DFT results

DFT (r2SCAN) gives a carbon dangling bond (three silicon neighbors) with added fluorine near the interface between SiO2 and the polar faces of 4H-SiC (model 3) (depth 0.9 Å in the 4H-SiC, SiO2 on C-face (000-1), interface 2) (remark: one site in one model; one charge is only metastable; a lower structure may be missing; a nearby site is lower; a lower state of another sort isn't counted; the same calculation in HSE06 missed its lab check) a transition level above valence band of 4H-SiC (0/-1) of 2.70 eV.